Computed values

r2SCAN+D3(BJ) gives AuGaTe₂ in P1 a largest Au–ligand distance in the first coordination shell of 3.594 Å.
PBEsol gives ordered PbHf₀.₅Zr₀.₅O₃ in R3 (remark: doubtful: the cell may not be fully relaxed) a static dielectric constant of 17.8.
PET-OMat-S (machine-learned potential) predicts that SrGeV2O8 in P-3 (remark: without LO-TO splitting) has a top zone-centre optical mode of 952 cm⁻¹.
Stillinger-Weber (force field) gives Zn₃Se₂Te in P3m1 a bulk modulus of 77 GPa.